According to DFT-r2SCAN, Na4Al3Ge3O12I sodalite has a principal component of the electric field gradient at the sodium site of 0.58 ×10²¹ V/m², an asymmetry parameter of the electric field gradient at Na of 0.00, a Na quadrupolar coupling magnitude of 1.47 MHz, a position of the highest-frequency peak in the sodium NQR spectrum of 0.735 MHz, a principal component of the electric field gradient at the aluminum site of 0.018 ×10²¹ V/m² and an asymmetry parameter of the electric field gradient at Al of 0.00.
According to r²SCAN+rVV10, Tl3CeBi2Se6 [C2/m, monoclinic] has a computed band gap of 0.32 eV.
At the r²SCAN+rVV10 level, Na3AmBr6 [R3] shows a hole effective mass in the ab plane of 12 m_0 and a m*h,∥c of 6.2 m_0.
At the DFT-r2SCAN level, Zr3Ti [Pmmn] shows a perceptual lightness L* of 83, an a* value of 0.00, a CIE b* of 1 and a C* value in CIELAB color space of 1.
At the DFT-r2SCAN level, TaPt2Zn [P4/mmm] shows a D(EF) of 0.32 per eV per atom.
According to DFT-r2SCAN, Fe2Pt9Ga [P4/mmm] has a computed band gap of 0.00 eV.
According to r²SCAN+rVV10, Sr2CaLaS4 [P2/m, monoclinic] has a C11 of 114 GPa, a C12 of 33.4 GPa, a C13 of 43.9 GPa, a C22 of 115 GPa, a C23 of 45.7 GPa and a C33 of 103 GPa.
According to r²SCAN+U, TlCr(SO4)2 [P-3, trigonal] has an average electron effective mass of 27.00 m_0.
At the DFT-r2SCAN level, Fr3AlF6 [Fm-3m, cubic] shows an average electron effective mass of 0.38 m_0.
According to DFT-r2SCAN, Ho3Ag3Ga8 [Immm, orthorhombic] has a plasma energy ħω_p of 3.03 eV, a Fermi-surface rms average of vF of 5.93 ×10⁵ m/s, a ρ0 × λ of 34.0 ×10⁻¹⁶ Ω m², a minimum plasma energy ħω_p of 2.35 eV, a maximum plasma frequency of 3.42 eV and a resistivity scaling figure of merit ρλ for the best axis of 28.6 ×10⁻¹⁶ Ω m².
At the DFT-r2SCAN level, ZrFeIr [Imma, orthorhombic] shows a plasma energy ħω_p of 2.81 eV, a Fermi-surface rms average of vF of 3.04 ×10⁵ m/s, a ρ0 × λ of 20.2 ×10⁻¹⁶ Ω m², a minimum plasma energy ħω_p of 2.53 eV, a maximum plasma frequency of 3.04 eV and a resistivity scaling figure of merit ρλ for the best axis of 17.7 ×10⁻¹⁶ Ω m².
At the DFT-r2SCAN level, Sr3Al8 [Immm, orthorhombic] shows an optical dielectric constant (real part, 633 nm) of 2.2 and an imaginary part of the dielectric function at 633 nm of 22.